DFT results

formula; symmetry; system; method; remark; calculated electronic band gap [eV]
orthorhombic C3H3IO2; Cmce; under 2 GPa; PBEsol0; -; 3.97
tetragonal Sr2Pt3LiAs4; P-4m2; cell parameters taken from Sr2Pt3LiSb4; LDA; -; 0.00
cubic Fe7Ru; Fm-3m; -; HSE06; -; 0.00
rhombohedral CsSbTe2; R3m; -; HSE06; -; 1.10
triclinic Ca2MnN3; P-1; -; BEEF-vdW; doubtful: the gap is so narrow that the bands may be crossed or inverted; 0.12
Sc3CoIn2; P4/mmm; at 5 GPa; WC; -; 0.00
rhombohedral C3H12GaN; R3m; under 4 GPa; LDA; -; 4.83
rhombohedral C12H12CrO6; R3; -; RS-DDH; -; 5.87
rhombohedral InB4N2Sb3; R3m; -; rev-vdW-DF2; -; 0.00
tetragonal YbAsO4; I41/amd; [001] axis strained uniaxially by +1.5%; HSE12; 4f levels left out; 6.46
tetragonal Mn2FeSn; P4/mmm; -; rMS-RPBEl; -; 0.00
Sc5Co4Sn; P4/mmm; -; HSE03; doubtful: it relaxed to a cell whose proportions differ from the given one's by over 8%; 0.00